Calculated properties

When CoRh in P-6m2, No. 187 is calculated with PBE, the Fermi-surface average of vF is 3.731 10⁵ m/s, the near-EF spin polarization is -28.48 %, the maximum site-projected spin moment is 2.025 μ_B, the in-plane Drude plasma frequency is 6.627 eV, the directionally averaged resistivity–mean free path product is 6.275 10⁻¹⁶ Ω m² and the product of resistivity and electron mean free path in the ab plane is 6.234 10⁻¹⁶ Ω m².
When NbP in P6_3/mmc, No. 194 (started as NiAs type) is calculated with LDA (remark: doubtful), the Fermi-surface average of vF is 3.137 10⁵ m/s.
We ran PBE on CoAl in R-3m, No. 166 (+0.5% biaxial strain in the (0001) plane) and found that its Fermi-surface average of vF is 2.621 10⁵ m/s, its near-EF spin polarization is -43.74 %, its maximum site-projected spin moment is 1.417 μ_B, its strain-induced change in total energy is 0.514 meV atom⁻¹ and its mean biaxial stress (tension positive) is 1.358 GPa.
When CuIn in R-3m, No. 166 is calculated with PBEsol (remark: doubtful), the Fermi-surface average of vF is 10.54 10⁵ m/s.